Computed values

formula & symmetry & functional & plasma frequency along a [eV] & plasma frequency along b [eV] & plasma frequency along c [eV] & highest plasma frequency of any direction [eV] \\
\hline
rhombohedral Ag$_2$Sr$_3$ & R$\bar{3}$ & r2SCAN+rVV10 & 2.22 & 2.22 & 2.82 & 2.82 \\
trigonal Zr$_3$LiTe$_6$ & P$\bar{3}$1m & r2SCAN+rVV10 & 3.12 & 3.12 & 1.14 & 3.12 \\